DFT results

| crystal | space group | functional | remark | result |
|---|---|---|---|---|
| Ti₆HfNb₂In₃ | Cmmm, No. 65 | optB88-vdW | doubtful: it includes the strain energy of another functional's geometry | E_mix (ref. Ti₂NbIn and Ti₂HfIn, both P4/mmm) 8.024 meV per atom |
| In₂AlNSb₂ | P3m1, No. 156 | HSE12s | - | average volume per atom 25.6 A^3/atom |